Computed values

A neutral Bi-on-Sb antisite in a sheet of BiSbSe2Te (20-atom cell) was studied in LDA, where its height between the outermost atoms equals 7.256 Å, its mean outward shift of the defect site's first shell of neighbours equals 0.064 Å and its largest shift of a host atom equals 0.095 Å.